## CdSnSTe (#160), lattice parameters set to PbCdSTe values
DFT (PBE) results
frequency of the lowest Γ-point optical mode (negative values denote imaginary frequencies): 50.89 cm⁻¹

## MgI₂ (magnesium iodide) (#166)
PBE+D3(BJ) results
frequency of the lowest Γ-point optical mode (negative values denote imaginary frequencies): 64.89 cm⁻¹

## NaMgSb (P4/nmm)
PET-OMat-S (machine-learned potential) results
frequency of the lowest Γ-point optical mode (negative values denote imaginary frequencies): 71.29 cm⁻¹

## HgCd₂S₂Se (#156), ε_biax = +1.6% in the (0001) plane
Stillinger-Weber (force field) results
frequency of the lowest Γ-point optical mode (negative values denote imaginary frequencies): 54.61 cm⁻¹